{"compound": "ferroelectric t-BaTiO₃(001) (P4mm) between (001)-oriented platinum plates with no voltage across them", "system": "17 cation planes thick, ending in BaO, fcc Pt strained to fit the film, abrupt single-domain model, with La in place of all the outermost cations at its top interface, polarized away from the top interface, reached by spontaneous reversal from the opposite polarity, planes counted from the interface that the polarization points away from", "method": "r2SCAN+rVV10", "remark": "not checked against measurements", "out-of-plane polar cation–anion displacement in cation layer 13 [Å]": 0.14, "out-of-plane polar cation–anion displacement in cation layer 14 [Å]": 0.15, "out-of-plane polar cation–anion displacement in cation layer 15 [Å]": 0.14, "out-of-plane polar cation–anion displacement in cation layer 16 [Å]": 0.14, "out-of-plane polar cation–anion displacement in cation layer 17 [Å]": 0.16}
{"compound": "ferroelectric t-PbZr₀.₅Ti₀.₅O₃(001) (P4mm) between (001)-oriented rhodium plates with no voltage across them", "system": "17 cation planes thick, ending in (Zr,Ti)O2, ordered alloy, fcc Rh strained to fit the film, abrupt single-domain model, planes counted from the interface that the polarization points away from", "method": "r2SCAN+rVV10", "remark": "not checked against measurements; the electrode is strained by up to 6.0%", "out-of-plane polar cation–anion displacement in cation layer 13 [Å]": 0.33, "out-of-plane polar cation–anion displacement in cation layer 14 [Å]": 0.43, "out-of-plane polar cation–anion displacement in cation layer 15 [Å]": 0.33, "out-of-plane polar cation–anion displacement in cation layer 16 [Å]": 0.35, "out-of-plane polar cation–anion displacement in cation layer 17 [Å]": 0.34}